Task: estimate the r2SCAN result for the Ta-C pair (Ta on Cu's site and interstitial C) in Cu (Fm-3m) (108-site supercell, 4.10 Å apart, sharing 1 host neighbour, C beside 6 Cu).
Answer: change in the relaxation volume on pairing 0.2 Å³, largest displacement of a host atom 0.17 Å, Bader charge of Ta 1.16 e, shortest Ta-Cu distance 2.57 Å, displacement of Ta off the lattice site 0.03 Å and Bader charge of C -0.94 e